Mg2Ga2AlVS6Se2 in Cm
functional: HSE06
remark: doubtful: it includes the strain energy of another functional's geometry
enthalpy of mixing ΔH_mix from the Cm end members MgGaAlS3Se and MgGaVS3Se: -0.480 meV per atom